First-principles data

Formula  Case  Method  Remark  Result
(0001)-oriented α-Al2O3 with a hydroxylated surface, 15.3 bridge-bonded OH per nm²  reaction O-H* + Hf(NEt2)4 → O-Hf(NEt2)3* + HNEt2 (first ligand exchange), lateral cell area of 1.37 nm²  ωB97M-V//r2SCAN+rVV10  not checked against measurements; other bonds change too  net reaction energy including product desorption, from separated reactants to separated products -1.74 eV
a-TiO2 (4.1 OH/nm²)  reaction O-H* + Hf(NMe2)4 → O-Hf(NMe2)3* + HNMe2 (Hf(NMe2)4 = tetrakis(dimethylamido)hafnium) at a full inhibitor layer of butanethiol (bound by BuSH + OH* → C4H9S* + H2O; 2.7 per nm²), slab cell with a surface area of 1.46 nm²  optB88-vdW//r2SCAN+rVV10  not checked against measurements; a surface atom is drawn up, over an unknown barrier; one patch of a glass that a learned potential made  reaction energy with the products still adsorbed, referenced to the separated reactants -2.15 eV; net reaction energy with reactants and products at infinite separation -1.22 eV
reaction Ir(hfac)* → Ir* + hfac* on Ir(211)  hfac: hexafluoroacetylacetonate  r2SCAN+rVV10//rev-vdW-DF2  this method puts whole depositions too far uphill  ΔE_rxn (species adsorbed separately) 0.10 eV
bare Ru(0001)  reaction [CH3S]* + HfCp(NMe2)3 → NMe2* + [CH3S]Hf(C5H5)(NMe2)2 (HfCp(NMe2)3 = (cyclopentadienyl)tris(dimethylamido)hafnium) at a full inhibitor layer of methanethiol (bound by MeSH → CH3S* + ½ H2; 6.3 per nm²), less one molecule per cell,, 1.57 nm² cell  optB88-vdW//r2SCAN+rVV10  not checked against measurements; the separated products may be too high  net reaction energy with reactants and products at infinite separation 1.13 eV
splitting of adsorbed Ta(NH3) into adsorbed Ta(NH2) and one hydrogen adatom on the nitrogen-terminated (10-11) plane of epsilon-phase TaN  -  rev-vdW-DF2  this method puts whole depositions too far uphill  ΔE_rxn (species adsorbed separately) -1.44 eV
clean (110) surface of molybdenum  reaction C3H9Si* + H2 → C3H10Si + H* at a full inhibitor layer of chlorotrimethylsilane (bound by SiMe3Cl → SiC3H9* + Cl*; 2.0 per nm²), slab cell with a surface area of 1.54 nm²  rev-vdW-DF2//r2SCAN+rVV10  r2SCAN+rVV10 missed its lab check on layers' densities and losses  net reaction energy with reactants and products at infinite separation 0.42 eV
α-cristobalite SiO2(101) with 4.9 single silanols per nm²  reaction O-GaEt2* → O-GaHEt* + CH2=CH2 (β-hydride elimination; following O-H* + GaEt3 → O-GaEt2* + C2H6; the grafted Ga is bonded to one O and one OH of the surface), 1.63 nm² cell  RPBE//r2SCAN+rVV10  not checked against measurements  overall reaction energy, products separated 1.11 eV; E_rxn to the isolated products, best site sampled 0.83 eV; reaction energy with products still adsorbed 1.11 eV; desorption energy of the gaseous product 0.00 eV
CH2CCH* → CHCCH* + H* on the Si-terminated TaSi2(10-12) surface  -  optB88-vdW//rev-vdW-DF2  not checked against measurements; the surface itself rearranges  ΔE_rxn (species adsorbed separately) -0.11 eV
scission of surface-bound HCOOH into surface-bound HCO and OH on Rh(211)  -  optB88-vdW//rev-vdW-DF2  not checked against measurements  ΔE_rxn (species adsorbed separately) -0.45 eV
elementary step Si3H8* → SiH3SiH2* + SiH3* on Si-terminated RhSi(011) in the MnP structure (b < a < c setting)  -  rev-vdW-DF2  not checked against measurements; an adsorbate has partly split  ΔE_rxn (species adsorbed separately) -1.73 eV
a-Ta2O5 (4.7 OH/nm²)  reaction O-H* + Ru(EtCp)2 → O-Ru(EtCp)* + EtCpH (Ru(EtCp)2 = bis(ethylcyclopentadienyl)ruthenium) at a full inhibitor layer of butanethiol (bound by BuSH + OH* → C4H9S* + H2O; 3.1 per nm²), slab cell with a surface area of 1.27 nm²  rev-vdW-DF2//r2SCAN+rVV10  not checked against measurements; one patch of a glass that a learned potential made; the separated products may be too high; the slab has a lower form  net reaction energy with reactants and products at infinite separation 1.09 eV
otherwise H-saturated Si(001)(2×1)  reaction Cl* + H* → HCl(g) (recombinative desorption; both atoms leave one Si atom) with both atoms from the first of two neighbouring top atoms that aren't dimerised (SiH-Cl and SiH-H), lateral cell area of 2.36 nm²  HSE06-D3(BJ)//r2SCAN+rVV10  not checked against measurements  overall reaction energy, products separated 2.45 eV; reaction energy with products still adsorbed 2.13 eV; desorption energy of the gaseous product 0.32 eV
reaction H2O* + I* → HI* + OH* on the Al/Co-terminated CoAl(110) surface  -  rev-vdW-DF2  not checked against measurements  ΔE_rxn (species adsorbed separately) 1.10 eV
fluorinated monoclinic HfO2(-111), with 18.3 F per nm²  ligand transfer F* + AlCl3 → Cl* + AlFCl2, which hands Cl to a top Hf atom (originally bonded to 5 F and 3 O), 1.31 nm² cell  HSE06-D3(BJ)//r2SCAN+rVV10  not checked against measurements; other bonds change too; the starting site has a lower form; the surface is metastable, as it has a lower form  reaction energy ΔE = E(separated products) − E(separated reactants) 0.12 eV
clean (110) surface of tungsten  reaction Ta(NMe2)5 → Ta(NMe2)4* + NMe2* (Ta(NMe2)5 = pentakis(dimethylamido)tantalum) at a full inhibitor layer of aniline (bound by aniline → C6H6N* + ½ H2; 2.0 per nm²), less one molecule per cell,, slab cell with a surface area of 1.48 nm²  rev-vdW-DF2//r2SCAN+rVV10  not checked against measurements; a product has no bond to the surface, and might desorb  reaction energy with the products still adsorbed, referenced to the separated reactants -1.07 eV
IrCl(CO)3 + AlI3 → Ir(CO)3 + AlClI3 reaction with all species adsorbed on Al/Ir-terminated IrAl(110)  -  rev-vdW-DF2  this method puts whole depositions too far uphill; a bond is so stretched that an adsorbate may be little more than its pieces  ΔE_rxn (species adsorbed separately) -0.84 eV
clean (111) surface of copper  reaction Hf(NMe2)4 → C8H23HfN4* + H* (by C-H scission; Hf(NMe2)4 = tetrakis(dimethylamido)hafnium) at a full inhibitor layer of acetylacetone (enol) (bound by Hacac → C5H7O2* + ½ H2; 2.7 per nm²), less one molecule per cell,, slab cell with a surface area of 1.48 nm²  optB88-vdW//r2SCAN+rVV10  not checked against measurements; no path to this product was searched; the inhibitors move aside, over an unknown barrier  reaction energy with the products still adsorbed, referenced to the separated reactants -0.41 eV
clean TiN(100)  reaction [C4H4N]* + Ru(tmm)(CO)3 → [C4H4N]Ru(tmm)(CO)2* + CO (Ru(tmm)(CO)3 = tricarbonyl(trimethylenemethane)ruthenium) at a full inhibitor layer of pyrrole (bound by pyrrole → C4H4N* + ½ H2; 3.9 per nm²), slab cell with a surface area of 1.78 nm²  optB88-vdW//r2SCAN+rVV10  not checked against measurements; other bonds change too  reaction energy with the products still adsorbed, referenced to the separated reactants 0.44 eV; net reaction energy with reactants and products at infinite separation 0.67 eV